First-principles data

We ran PBEsol on monoclinic ordered Si0.5Ge0.5O2 (space group P21) ((4,4) superlattice) and found that its directional harmonic mean hole mass ⟨1/mh*⟩⁻¹ is 3.147 m₀. When trigonal ordered Hf0.5Ti0.5Br1.5Cl1.5 (space group P-31m) ((2,2) superlattice) is calculated with r2SCAN+D3(BJ) (remark: doubtful: the k-mesh, or the interpolation on it, may be too coarse), the magnetization M is 0.12 μB per atom. We ran PBEsol on V2CSn MAX phase (space group P63/mmc) and found that its volume per atom is 13.2 Å³/atom. When hexagonal KBaSb (space group P63/mmc) is calculated with PBEsol, the bulk modulus is 25 GPa. When BaSr2Mg (space group P4mm) is calculated with PBEsol, the formation energy from the elements is -0.03 eV per atom. We ran r2SCAN on tetragonal NiPtAuZn (space group P4/mmm) ((2,2) superlattice) and found that its density is 15.11 g/cm3, its average nearest-neighbor distance ⟨dNN⟩ is 2.668 angstrom, its cell length a is 3.944 angstrom, its c lattice constant is 14.59 angstrom, its mean bond length at the Au site for 12-fold coordination is 2.751 angstrom and its mean bond length at the Pt site for 12-fold coordination is 2.690 angstrom. We ran HSE06 on tetragonal ordered TaZrInAl0.5Ga0.5 (space group P4mm) ((1,1) superlattice) and found that its formation energy from the elements is -0.26 eV per atom. We ran r2SCAN on trigonal Ti4GeBCP (space group P3m1) ((1,1) superlattice) and found that its electronic DOS in a window of about ±0.4 eV centered on the Fermi energy is 0.444 states/eV per atom.